Computed values

Task: estimate the PBE0@PBE result for wurtzite GaN (under 10 GPa).
Answer: calculated minimum direct band gap 4.007 eV
When GaN (2H, P63mc) at ambient pressure is measured, the band gap is 3.39 eV (direct).